First-principles data

HSE03+SOC predicts that tetragonal Rh3Ni3Ru2Al8 in P4/mmm (P4/mmm configuration, 83% heteroatomic pairs) has a density of electronic states g(E) within roughly 0.4 eV on either side of the Fermi level of 0.293 states/eV per atom. DFT (LDA) predicts that tetragonal La3Ni2N6 in I4/mmm (lattice fixed to that of La3Ni2O6) has a density of electronic states g(E) within roughly 0.4 eV on either side of the Fermi level of 1.019 states/eV per atom.